First-principles data

We ran r2SCAN on Ce₂OS₂ (space group P2₁/c) and found that its volumetric mass density is 5.45 g/cm³, its formation energy with respect to competing phases is -9 meV atom⁻¹ and its energy of cohesion is 6.25 eV/atom.
We ran HSE06, on the structure from r2SCANh on Pr₂Ti₂O₅S₂ (space group I4/mmm) and found that its optical dielectric constant ε_∞ calculated with HSE06 is 5.64.
We ran r2SCAN on LaGaTeO₆ (space group P3̄1c) and found that its lattice thermal conductivity κ_a at 300 K from r2SCAN BTE calculations is 7.51 W/(m K), its lattice thermal cond. κ_latt ∥ b (T = 300 K, r2SCAN, Boltzmann eq.) is 7.51 W/(m K), its lattice thermal conductivity along the c axis at 300 K (BTE, r2SCAN) is 5.92 W/(m K), its MFP below which phonons contribute 50% of κ_lat at 300 K (r²SCAN, BTE) is 27.5 nm, its directionally averaged lattice thermal conductivity κ_l at 300 K for a monoisotopic composition (Peierls–Boltzmann equation, r2SCAN) is 7.01 W/(m K) and its 4ph scattering rate Γ_4ph normalised by the total rate for heat-carrying modes at 300 K (BTE with r2SCAN force constants) is 3.9 %.
We ran r2SCAN+rVV10 on Hf₂Ge (space group I4/mcm) and found that its K_0 is 144 GPa.
When SrScO(BO₃) (space group Pnma) is calculated with HSE06, the calculated lowest direct bandgap is 5.94 eV.
We ran r2SCAN on Cu₂CdSiTeS₃ (space group Cm) and found that its K_0 is 71 GPa.
When Sc4SiTe3 (space group P2/c) is calculated with r2SCAN, the K_0 is 67 GPa.
We ran AMSET without the carriers' screening of phonons (r2SCAN's bands fitted to HSE06's, with spin-orbit coupling) on BaAgTeF (space group P4/nmm) and found that its AMSET-calculated hole mobility μ_h at 600 K is 7 cm²/Vs, its maximum p-type power factor at 600 K from AMSET is 2.7 μW/(cm K²), its p-type Seebeck coefficient S (10¹⁹ cm⁻³, 600 K, AMSET) is 354 μV/K, its figure of merit zT at 600 K and optimal hole doping, using an assumed value of κ_l is 0.15, its hole mobility μ_h at 600 K along the second-highest-mobility axis (AMSET) is 11 cm²/Vs and its 1/τ_POP (holes, pure crystal, 600 K) is 343.0 per ps.
We ran r2SCAN+rVV10 on the (101) surface plane of In₄AsSe₃ (space group I4/mmm) and found that its surface energy γ is 0.50 J m⁻².
When CrMnB2 (space group Amm2) is calculated with r2SCAN+DMFT at 600 K with a fixed double counting, paramagnetic, with an assumed rate for phonons, the ρ_DMFT(600 K) is 62 μΩ cm.
We ran linear response in r2SCAN on TiTaN (space group P3m1) and found that its λ_ep (r2SCAN) is 0.21.
We ran G0W0@r2SCAN on Na₃Mg₂SbO₆ (space group C2/m) and found that its onset energy of fast electron-initiated impact ionization (G0W0) is 14.04 eV, its calculated G₀W₀ bandgap E_g entering the impact ionisation rates is 6.49 eV, its onset energy of fast impact ionization for holes (G0W0) is 16.4 eV and its hot-electron lifetime 15 eV above the conduction band edge (G0W0) is 5.30 fs.